Calculated properties

## gaseous Rh(allyl)(CO)2
PBE0-D3(BJ) results
shortest Rh-C distance (centre to ligand): 1.874 Å
longest Rh-C distance (centre to ligand): 2.178 Å
intrinsic atomic orbital charge on the central Rh: 0.37 e
Bader charge on the central Rh: 0.41 e